| compound | symmetry | theory | remark | total energy with respect to the C2221 structure [meV atom⁻¹] |
|---|---|---|---|---|
| tetragonal silicon dioxide | I4_1/amd | BKS (force field) | - | -158.2 |
| anatase-type stannic oxide | I4_1/amd | PBE | doubtful: it includes the strain energy of another functional's geometry | -294.6 |